Task: estimate the r²SCAN with HSE06's shift result for a-Ge39As31Se30 (remark: a learned potential made the glass).
Answer: index of refraction at 1550 nm 3.954

Task: estimate the r²SCAN with HSE06's shift result for a-Se73As14Te13 (remark: a learned potential made the glass).
Answer: index of refraction at 1550 nm 3.060

Task: estimate the r²SCAN with HSE06's shift result for a-As43Se39Sb18 (remark: a learned potential made the glass).
Answer: index of refraction at 1550 nm 3.567

Task: estimate the r²SCAN with HSE06's shift result for a-Se59Ge25Ga16 (remark: a learned potential made the glass).
Answer: index of refraction at 1550 nm 2.739

Q: What does r²SCAN with HSE06's shift give for a-Te67Se19Ge14 (remark: a learned potential made the glass)?
A: The index of refraction at 1550 nm is 4.148.

Q: What does r²SCAN with HSE06's shift give for a-As35Ge35Se30 (remark: a learned potential made the glass)?
A: The index of refraction at 1550 nm is 3.736.

Task: estimate the r²SCAN with HSE06's shift result for amorphous Ge31Si28Se33Te8 (remark: a learned potential made the glass).
Answer: index of refraction at 1550 nm 3.398

Q: What does r²SCAN with HSE06's shift give for a-Se66As24Ge10 (remark: a learned potential made the glass)?
A: The index of refraction at 1550 nm is 2.643.

Task: estimate the r²SCAN with HSE06's shift result for a-Sb38Se37Ge25 (remark: a learned potential made the glass).
Answer: index of refraction at 1550 nm 4.487

Task: estimate the r²SCAN with HSE06's shift result for amorphous Sb27Ge16Se57 (remark: a learned potential made the glass).
Answer: index of refraction at 1550 nm 3.326

Q: What does r²SCAN with HSE06's shift give for a-Se67Te12Sb11Ge10 (remark: a learned potential made the glass)?
A: The index of refraction at 1550 nm is 2.951.

Task: estimate the r²SCAN with HSE06's shift result for a-Te40Sb38Ge22 (remark: a learned potential made the glass).
Answer: index of refraction at 1550 nm 5.380

Task: estimate the r²SCAN with HSE06's shift result for a-Te64Ga30As6 (remark: a learned potential made the glass).
Answer: index of refraction at 1550 nm 3.767

Q: What does r²SCAN with HSE06's shift give for a-S46Te34Ge20 (remark: a learned potential made the glass)?
A: The index of refraction at 1550 nm is 2.893.

Q: What does r²SCAN with HSE06's shift give for a-Se59As24Ga17 (remark: a learned potential made the glass)?
A: The index of refraction at 1550 nm is 2.741.

Task: estimate the r²SCAN with HSE06's shift result for amorphous Ga30Ge10Te60 (remark: a learned potential made the glass).
Answer: index of refraction at 1550 nm 3.902

Task: estimate the r²SCAN with HSE06's shift result for amorphous Ge32Se28Te21S19 (remark: a learned potential made the glass).
Answer: index of refraction at 1550 nm 2.821

Task: estimate the r²SCAN with HSE06's shift result for a-Te63Sb30In7 (remark: a learned potential made the glass).
Answer: index of refraction at 1550 nm 4.681

Task: estimate the r²SCAN with HSE06's shift result for a-Ge27Se27Te24As22 (remark: a learned potential made the glass).
Answer: index of refraction at 1550 nm 3.426

Task: estimate the r²SCAN with HSE06's shift result for a-Te43Ge32As25 (remark: a learned potential made the glass).
Answer: index of refraction at 1550 nm 4.368

Task: estimate the r²SCAN with HSE06's shift result for amorphous Ge15Se77Te8 (remark: a learned potential made the glass).
Answer: index of refraction at 1550 nm 2.704

Q: What does r²SCAN with HSE06's shift give for a-Ge45Te34Sb21 (remark: a learned potential made the glass)?
A: The index of refraction at 1550 nm is 5.313.

Q: What does r²SCAN with HSE06's shift give for a-Se56Ge26As18 (remark: a learned potential made the glass)?
A: The index of refraction at 1550 nm is 2.703.

Task: estimate the r²SCAN with HSE06's shift result for a-Ge40S32Se28 (remark: a learned potential made the glass).
Answer: index of refraction at 1550 nm 2.684

Q: What does r²SCAN with HSE06's shift give for a-Te87Ag8Sb5 (remark: a learned potential made the glass)?
A: The index of refraction at 1550 nm is 5.359.

Q: What does r²SCAN with HSE06's shift give for a-Se48Ge35As17 (remark: a learned potential made the glass)?
A: The index of refraction at 1550 nm is 3.140.

Task: estimate the r²SCAN with HSE06's shift result for a-Ge25Se75 (remark: a learned potential made the glass).
Answer: index of refraction at 1550 nm 2.491

Q: What does r²SCAN with HSE06's shift give for a-Te58Ge24Sb18 (remark: a learned potential made the glass)?
A: The index of refraction at 1550 nm is 4.733.

Task: estimate the r²SCAN with HSE06's shift result for amorphous Sb39P11Te50 (remark: a learned potential made the glass).
Answer: index of refraction at 1550 nm 5.082

Task: estimate the r²SCAN with HSE06's shift result for a-Se51Si29As20 (remark: a learned potential made the glass).
Answer: index of refraction at 1550 nm 2.428

Task: estimate the r²SCAN with HSE06's shift result for a-Ge50Se24As17S9 (remark: a learned potential made the glass).
Answer: index of refraction at 1550 nm 3.862

Q: What does r²SCAN with HSE06's shift give for a-Ge48Te29Se23 (remark: a learned potential made the glass)?
A: The index of refraction at 1550 nm is 4.260.